Computed values

When bulk BaZrS3 (perovskite, Pnma) is measured, the band gap is 1.73 eV (direct, UV-Vis and photoluminescence). The (100) surface of perovskite BaZrS3 (Pnma) (10.8 Å film) was studied in AM05, where its calculated smallest direct gap equals 0.894 eV.